First-principles data

* SmIr₄B₄ (P4₂/n): DFT (r2SCAN) plasma frequency 2.46 eV, rms Fermi velocity 3.44 ×10⁵ m/s, resistivity times mean free path 29.9 ×10⁻¹⁶ Ω m², lowest plasma frequency 1.69 eV, highest plasma frequency 3.54 eV, resistivity times mean free path along best axis 16.1 ×10⁻¹⁶ Ω m²
* Sr2Pt4In3 (Cmce): DFT (r2SCAN) plasma frequency 3.57 eV, rms Fermi velocity 5.17 ×10⁵ m/s, resistivity times mean free path 21.7 ×10⁻¹⁶ Ω m², lowest plasma frequency 3.18 eV, highest plasma frequency 3.89 eV, resistivity times mean free path along best axis 18.4 ×10⁻¹⁶ Ω m²
* Pt₂GeSi₂ (P2₁/m): DFT (r2SCAN) plasma frequency 4.80 eV, rms Fermi velocity 6.97 ×10⁵ m/s, resistivity times mean free path 15.8 ×10⁻¹⁶ Ω m², lowest plasma frequency 3.16 eV, highest plasma frequency 5.49 eV, resistivity times mean free path along best axis 12.3 ×10⁻¹⁶ Ω m²
* Mg₆RhPd₂ (P3̄m1): DFT (r2SCAN) plasma frequency 5.53 eV, rms Fermi velocity 6.85 ×10⁵ m/s, resistivity times mean free path 12.1 ×10⁻¹⁶ Ω m², lowest plasma frequency 5.17 eV, highest plasma frequency 5.70 eV, resistivity times mean free path along best axis 11.5 ×10⁻¹⁶ Ω m²
* La₆PTe₃S₂ (C2/m): r2SCAN+rVV10 plasma frequency 2.55 eV, rms Fermi velocity 4.41 ×10⁵ m/s, resistivity times mean free path 35.4 ×10⁻¹⁶ Ω m², lowest plasma frequency 1.71 eV, highest plasma frequency 2.91 eV, resistivity times mean free path along best axis 28.3 ×10⁻¹⁶ Ω m²
* Cs₃In₂Cl₇ (I4/mmm): r2SCAN+rVV10 plasma frequency 2.36 eV, rms Fermi velocity 6.34 ×10⁵ m/s, resistivity times mean free path 60.8 ×10⁻¹⁶ Ω m², lowest plasma frequency 0.03 eV, highest plasma frequency 2.89 eV, resistivity times mean free path along best axis 40.6 ×10⁻¹⁶ Ω m²
* Pd₅PtAg₄ (P4/mmm): DFT (r2SCAN) plasma frequency 5.90 eV, rms Fermi velocity 6.24 ×10⁵ m/s, resistivity times mean free path 10.3 ×10⁻¹⁶ Ω m², lowest plasma frequency 4.88 eV, highest plasma frequency 6.35 eV, resistivity times mean free path along best axis 8.60 ×10⁻¹⁶ Ω m²
* LaY3Se4 (P63/mmc): r2SCAN+rVV10 plasma frequency 3.46 eV, rms Fermi velocity 4.92 ×10⁵ m/s, resistivity times mean free path 22.4 ×10⁻¹⁶ Ω m², lowest plasma frequency 3.04 eV, highest plasma frequency 4.19 eV, resistivity times mean free path along best axis 17.0 ×10⁻¹⁶ Ω m²
* Sc₃IrGe₃ (Cmcm): DFT (r2SCAN) plasma frequency 2.57 eV, rms Fermi velocity 2.59 ×10⁵ m/s, resistivity times mean free path 20.6 ×10⁻¹⁶ Ω m², lowest plasma frequency 2.36 eV, highest plasma frequency 2.71 eV, resistivity times mean free path along best axis 18.1 ×10⁻¹⁶ Ω m²
* La₂Rh₃Ir₃B₄ (P2/m): DFT (r2SCAN) plasma frequency 4.36 eV, rms Fermi velocity 5.04 ×10⁵ m/s, resistivity times mean free path 13.7 ×10⁻¹⁶ Ω m², lowest plasma frequency 3.10 eV, highest plasma frequency 6.12 eV, resistivity times mean free path along best axis 7.16 ×10⁻¹⁶ Ω m²
* In₄Se (I4/m): r2SCAN+rVV10 plasma frequency 6.20 eV, rms Fermi velocity 9.90 ×10⁵ m/s, resistivity times mean free path 13.4 ×10⁻¹⁶ Ω m², lowest plasma frequency 5.74 eV, highest plasma frequency 7.04 eV, resistivity times mean free path along best axis 10.7 ×10⁻¹⁶ Ω m²
* Ti₂NbP (Pnma): DFT (r2SCAN) plasma frequency 2.41 eV, rms Fermi velocity 2.42 ×10⁵ m/s, resistivity times mean free path 21.7 ×10⁻¹⁶ Ω m², lowest plasma frequency 2.38 eV, highest plasma frequency 2.42 eV, resistivity times mean free path along best axis 21.0 ×10⁻¹⁶ Ω m²
* SrCaCu₁₀ (Pmmm): DFT (r2SCAN) plasma frequency 5.67 eV, rms Fermi velocity 6.99 ×10⁵ m/s, resistivity times mean free path 11.6 ×10⁻¹⁶ Ω m², lowest plasma frequency 4.70 eV, highest plasma frequency 7.15 eV, resistivity times mean free path along best axis 7.81 ×10⁻¹⁶ Ω m²
* La2Mg15Al2 (R-3m): DFT (r2SCAN) plasma frequency 2.84 eV, rms Fermi velocity 5.11 ×10⁵ m/s, resistivity times mean free path 33.0 ×10⁻¹⁶ Ω m², lowest plasma frequency 2.79 eV, highest plasma frequency 2.95 eV, resistivity times mean free path along best axis 30.0 ×10⁻¹⁶ Ω m²
* Ni₂IrSn₄ (C2/m): DFT (r2SCAN) plasma frequency 4.82 eV, rms Fermi velocity 6.01 ×10⁵ m/s, resistivity times mean free path 13.3 ×10⁻¹⁶ Ω m², lowest plasma frequency 3.35 eV, highest plasma frequency 5.79 eV, resistivity times mean free path along best axis 9.59 ×10⁻¹⁶ Ω m²
* Ca₂RuIr₃Ge₄ (P4̄m2): DFT (r2SCAN) plasma frequency 4.22 eV, rms Fermi velocity 5.46 ×10⁵ m/s, resistivity times mean free path 16.1 ×10⁻¹⁶ Ω m², lowest plasma frequency 2.80 eV, highest plasma frequency 4.77 eV, resistivity times mean free path along best axis 12.8 ×10⁻¹⁶ Ω m²